Computed values

With PBEsol ΔSCF on r2SCAN+rVV10 geometries, we obtain for a Cl atom (bonded to Nb, and to 2 Ru of the surface) of intact adsorbed NbCl5 on 0.25 ML O(hcp)/Ru(0001)-(2×2) (θ = 0.99 nm⁻²) (remark: its lab check passed, but had no case like this) a core-level Cl 2p3/2 binding energy (from the Fermi level, calibrated to one measured line) of 198.86 eV.